Formula  Symmetry  System  Method  Remark  Result
diamond-cubic Ge  Fd-3m  interstitial Ti, at the measured lattice, charge +1, spin 3/2, about Td symmetry, nucleus: Ge with 4 Ge at 2.43 to 2.52 Å and 1 Ti at 2.57 Å, 2.57 Å from the atom with the most spin, mean of 4 alike  r2SCAN on HSE06 geometries  -  net spin on the atom (in its Voronoi cell) 0.038 electrons
monoclinic HfO2  P21/c  Ba on Hf's site next to S on O's site, charge +1, spin 1/2, on the O site with 3 Hf at a mean 2.08 Å, about C1 symmetry, nucleus: Hf with 6 O at 2.02 to 2.22 Å and 1 S at 2.48 Å, 2.48 Å from the atom with the most spin  DD-PBE0 on HSE06 geometries  this charge is never the stable one  net spin on the atom (in its Voronoi cell) 0.003 electrons
c-indium(III) oxide  -  Zr replacing In paired with the F interstitial (Zr(In)–F(i)), charge +1, spin 1/2, on the In site with 6 O at a mean 2.19 Å, about C1 symmetry, nucleus: F with 1 Zr at 2.09 Å, 1 In at 2.17 Å and 1 O at 2.23 Å, part of the defect, 2.23 Å from the atom with the most spin  HSE  a lower, rearranged state exists  net spin on the atom (in its Voronoi cell) 0.068 electrons; net s spin on the atom (in its PAW sphere) 0.002 electrons; net p spin on the atom (in its PAW sphere) 0.066 electrons
4H-SiC  P63mc  As on Si's site next to Be on Si's site, 4H polytype, charge 0, spin 1/2, on the hexagonal site of Si and the quasi-cubic site of Si, about C1 symmetry, nucleus: Si with 4 C at 1.86 to 1.90 Å, 1.86 Å from the atom with the most spin, the 2nd highest in isotropic coupling's size of 3 such  PBEsol on HSE06 geometries  -  net spin on the atom (in its Voronoi cell) 0.009 electrons
zinc-blende GeSi  -  Mn replacing Si (MnSi), an ordered alloy, charge -2, spin 5/2, about Td symmetry, nucleus: Mn with 4 Ge at 2.46 Å, part of the defect and with the most spin  HSE  -  net spin on the atom (in its Voronoi cell) 4.649 electrons; net s spin on the atom (in its PAW sphere) 0.041 electrons; net p spin on the atom (in its PAW sphere) 0.086 electrons; net d spin on the atom (in its PAW sphere) 4.147 electrons
A-type lanthana  -  Y replacing La paired with an O-site vacancy (YLa–VO), charge +1, spin 1/2, on the O site with 6 La at a mean 2.73 Å, about Cs symmetry, nucleus: La with 6 O at 2.31 to 2.76 Å, 3.89 Å from the atom with the most spin, mean of 2 alike  PBEsol on HSE06 geometries  -  net spin on the atom (in its Voronoi cell) 0.118 electrons
Si (silicon)  -  substitutional In dopant paired with a substitutional Se dopant (InSi–SeSi), charge 0, spin 1/2, about C3v symmetry, nucleus: Si with 4 Si at 2.35 to 2.36 Å, 5.82 Å from the atom with the most spin, mean of 6 alike  HSE  probably depends on the cell's size  net spin on the atom (in its Voronoi cell) 0.008 electrons; net s spin on the atom (in its PAW sphere) 0.002 electrons; net p spin on the atom (in its PAW sphere) 0.002 electrons
HfZrO4  Pc  Cr on Hf's site, polar orthorhombic phase, Hf and Zr in alternate (001) planes, charge +1, spin 1/2, about C1 symmetry, nucleus: Cr with 6 O at 1.61 to 2.13 Å, part of the defect and with the most spin  r2SCAN on HSE06 geometries  may be spin-contaminated  net spin on the atom (in its Voronoi cell) 1.132 electrons
beta-silicon nitride  -  C replacing Si paired with Hf replacing Si (CSi–HfSi), charge -1, spin 1/2, about Cs symmetry, nucleus: Hf with 5 N at 2.01 to 2.30 Å, part of the defect, 2.97 Å from the atom with the most spin  HSE  -  net spin on the atom (in its Voronoi cell) 0.032 electrons; net s spin on the atom (in its PAW sphere) 0.002 electrons; net p spin on the atom (in its PAW sphere) 0.001 electrons; net d spin on the atom (in its PAW sphere) 0.034 electrons
ZrSiO4 (zirconium silicate)  I41/amd  F replacing O (FO), charge 0, spin 1/2, about Cs symmetry, nucleus: Si with 4 O at 1.62 to 1.63 Å, 3.54 Å from the atom with the most spin  r2SCAN on HSE06 geometries  this charge is never the stable one  net spin on the atom (in its Voronoi cell) 0.002 electrons
monoclinic zirconium dioxide  P21/c  Hf replacing Zr paired with Y replacing Zr (HfZr–YZr), charge +1, spin 1, about C1 symmetry, nucleus: Hf with 7 O at 2.04 to 2.26 Å, part of the defect, 3.83 Å from the atom with the most spin  PBEsol on HSE06 geometries  -  net spin on the atom (in its Voronoi cell) 0.000 electrons
wurtzite AlN  P63mc  K on Al's site, charge -1, spin 1/2, about Cs symmetry, nucleus: Al with 4 N at 1.87 to 1.90 Å, 4.48 Å from the atom with the most spin, mean of 2 alike  PBEsol on HSE06 geometries  -  net spin on the atom (in its Voronoi cell) 0.005 electrons
cubic yttria  -  Ca replacing Y paired with N replacing O (CaY–NO), charge +2, spin 1, on the Y site with 6 O at a mean 2.28 Å, about C1 symmetry, nucleus: Y with 6 O at 2.16 to 2.63 Å, 3.4 Å from the atom with the most spin  r2SCAN on HSE06 geometries  -  net spin on the atom (in its Voronoi cell) 0.006 electrons
Si2N2O  Cmc21  Co on Si's site, charge -1, spin 2, about C1 symmetry, nucleus: Co with 1 O at 1.79 Å and 3 N at 1.88 Å, part of the defect and with the most spin  PBEsol on HSE06 geometries  -  net spin on the atom (in its Voronoi cell) 2.786 electrons
β-gallium(III) oxide  C2/m  Cl replacing O paired with Li replacing Ga (ClO–LiGa), charge 0, spin 1/2, on the Ga site with 4 O at a mean 1.84 Å and the O site with 3 Ga at a mean 1.91 Å, about C1 symmetry, nucleus: Ga with 4 O at 1.83 to 1.86 Å, 3.22 Å from the atom with the most spin  PBEsol on HSE06 geometries  -  net spin on the atom (in its Voronoi cell) -0.002 electrons
low quartz (silica)  -  Ga replacing Si paired with P replacing Si (GaSi–PSi), charge +1, spin 1/2, about C1 symmetry, nucleus: Si with 4 O at 1.60 to 1.64 Å, 3.87 Å from the atom with the most spin  DD-PBE0 on HSE06 geometries  HSE06, which gave the structure, may spread the hole too far  net spin on the atom (in its Voronoi cell) 0.000 electrons
zinc-blende GaP  F-43m  W on Ga's site, charge +1, spin 1, about Td symmetry, nucleus: Ga with 4 P at 2.36 to 2.37 Å, 7.71 Å from the atom with the most spin, mean of 12 alike  HSE  -  net spin on the atom (in its Voronoi cell) 0.001 electrons; net p spin on the atom (in its PAW sphere) 0.001 electrons
hafnon (hafnium silicate)  -  Al replacing Si paired with Ti replacing Hf (AlSi–TiHf), charge 0, spin 1/2, about Cs symmetry, nucleus: Ti with 8 O at 1.93 to 2.31 Å, part of the defect, 2.12 Å from the atom with the most spin  PBEsol on HSE06 geometries  -  net spin on the atom (in its Voronoi cell) -0.022 electrons
InP (indium phosphide)  -  Mg replacing In paired with P on the In site (MgIn–PIn), charge 0, spin 1/2, about C1 symmetry, nucleus: P with 1 P at 2.27 Å and 3 In at 2.61 to 2.68 Å, 4.0 Å from the atom with the most spin  r2SCAN on HSE06 geometries  -  net spin on the atom (in its Voronoi cell) 0.067 electrons
rutile tin dioxide  P42/mnm  Al replacing Sn paired with Ta replacing Sn (AlSn–TaSn), charge +1, spin 1/2, about Cs symmetry, nucleus: Sn with 6 O at 2.03 to 2.25 Å, 2.25 Å from the atom with the most spin  r2SCAN on HSE06 geometries  -  net spin on the atom (in its Voronoi cell) -0.007 electrons
GaN (gallium nitride)  -  Au replacing Ga (AuGa), charge 0, spin 1, about Cs symmetry, nucleus: Ga with 4 N at 1.93 to 1.95 Å, 3.32 Å from the atom with the most spin, mean of 2 alike  PBEsol on HSE06 geometries  the ground state is unsure  net spin on the atom (in its Voronoi cell) 0.002 electrons
zinc-blende GaAs  F-43m  Ga on As's site next to Si on As's site, charge +1, spin 1, about Cs symmetry, nucleus: Si with 4 Ga at 2.36 to 2.45 Å, part of the defect, 4.05 Å from the atom with the most spin  PBEsol on HSE06 geometries  the ground state is unsure; a mean over unlike nuclei or directions; not a gapped ground state in this method  net spin on the atom (in its Voronoi cell) 0.008 electrons